First-principles data

formula & space group & theory & remark & E_f [eV per atom] \\
\hline
Ni2In3Bi & Fmm2 & WC & doubtful: it includes the strain energy of another functional's geometry & -0.1 \\